{"formula": "fluorinated w-ZnO(10-10), 11.9 F nm⁻²", "case": "Cl atom (bonded to 2 Zn of the surface) of reacted BCl3 (split into BCl2 (on O) and Cl (on Zn)), adsorbed at a surface density of 0.75 × 10¹⁴ per cm²", "xc": "r2SCAN ΔSCF on r2SCAN+rVV10 geometries", "remark": "its lab check passed, but had no case like this; the surface is metastable, as it has a lower form; other products may be lower", "BE(Cl 2p3/2) relative to E_vac of the surface prior to adsorption (single-line experimental calibration) [eV]": 205.74}
{"formula": "amorphous Ga2O3", "case": "Ga atom (neighbours O at 1.86, 1.86, 1.97 and 2.01 Å; nearest metal Ga at 2.66 Å; 1.8 Å from the defect) at an O vacancy with one H 3.0 Å away (charge 0; as H on metal; the missing O was bonded to 3 Ga; the metals nearest to the vacant site are Ga at 1.2 Å, Ga at 1.8 Å, Ga at 2.5 Å, Ga at 3.1 Å and Ga at 3.2 Å)", "xc": "LAK on r2SCAN geometries", "remark": "not checked against measurements; a learned potential made the glass; the isotropic part lacks core polarization; this form is never the stable one in HSE06", "⁶⁹Ga isotropic HFC constant [MHz]": 352, "gallium-69 principal hyperfine value of least magnitude [MHz]": 318, "⁶⁹Ga HFC tensor principal value of intermediate magnitude [MHz]": 324, "largest-magnitude ⁶⁹Ga A-tensor principal component [MHz]": 414}
{"formula": "single Ag adatom on monolayer h-BN under 1.5% of biaxial tension", "xc": "DFT (PBEsol)", "remark": "the same calculation in r2SCAN+rVV10 missed its lab check on metal adatoms", "adsorption energy relative to the free atom (negative = bound) [eV]": -0.153}
{"formula": "indium zinc oxide (amorphous, 2 In per 1 Zn)", "case": "O atom (neighbours Zn at 1.94 Å (which has 4 O), Zn at 1.95 Å (4 O), In at 2.01 Å (5 O); 2.44 Å from the defect) at an O vacancy holding two H (charge 0; as two H on metals; the missing O was bonded to 1 In and 2 Zn; nearest metals Zn at 2.0 Å, In at 2.1 Å, Zn at 2.3 Å, In at 3.4 Å and In at 3.4 Å)", "xc": "r2SCAN ΔSCF", "remark": "not checked against measurements; a learned potential made the glass", "O 1s BE shift vs. mean O BE of the defect-free film [eV]": -0.25}
{"formula": "a-SiO2 surface with 4.1 Si-CH3 moieties per nm²", "case": "one impact of a neutral 25 eV H atom, normal incidence, trajectory passing 0.98 Å from a H atom 1.2 Å above the top and 1.54 Å from a H atom 1.4 Å above the top, slab at 0 K, depth measured down from the host's highest atom, negative above it", "xc": "r2SCAN molecular dynamics", "remark": "the slab is thin for this impact; one trajectory, not a mean; a learned potential made the glass", "projectile depth position (t = 5.7 fs) [Å]": -0.12, "projectile depth position (t = 6.6 fs) [Å]": 0.51, "projectile depth position (t = 11.2 fs) [Å]": 3.66, "projectile depth position (t = 15.9 fs) [Å]": 6.78, "projectile depth position (t = 17.5 fs) [Å]": 7.70, "projectile depth position (t = 19.3 fs) [Å]": 8.48}
{"formula": "cubic ZnS", "case": "titanium at the zinc position, charge state +2", "xc": "DFT (r2SCAN)", "average Bader charge of 4 S atoms 2.3 Å from the defect center [e]": -0.96, "average Bader charge of 11 Zn atoms 3.9 Å from the defect center [e]": 0.94}
{"formula": "RuSi", "sg": "Pm-3m", "case": "Ar trapped at a vacancy of Si, Ar next to 8 Ru and 6 Si", "xc": "PBEsol on rescaled r2SCAN geometries", "remark": "not checked against measurements; the small cell strains the interstitial, raising its energy", "vacancy trapping energy of interstitial argon neglecting zero-point energy (positive when trapping is favorable) [eV]": 6.77, "vacancy trap binding energy for the argon interstitial (attraction positive, r2SCAN ZPVE included) [eV]": 6.77}
{"formula": "gas-phase dissociation Pt(OH)(acac)⁺ → Pt(acac)⁺ + OH", "case": "acac: acetylacetonato", "xc": "ωB97M-V//ωB97X-D3(BJ)", "remark": "not checked against measurements", "energy of dissociation at 0 K [eV]": 2.73}